formula  case  theory  remark  equilibrium trap charge state with the Fermi level at E<sub>v</sub> of In<sub>0.5</sub>Ga<sub>0.5</sub>As [e]  stable charge q at the In<sub>0.5</sub>Ga<sub>0.5</sub>As conduction-band edge Fermi level position [e]
In vacancy near where Al<sub>2</sub>O<sub>3</sub> meets the cation-terminated (001) face of In<sub>0.5</sub>Ga<sub>0.5</sub>As  9.3 Å into the In0.5Ga0.5As from interface 2, the lower cation-terminated (001) face of In0.5Ga0.5As against Al2O3, at a site bonded to 4 As  HSE06 hybrid DFT  one site in one model; shallow levels aren't counted; the defect moves or rebonds away from this site  3  -2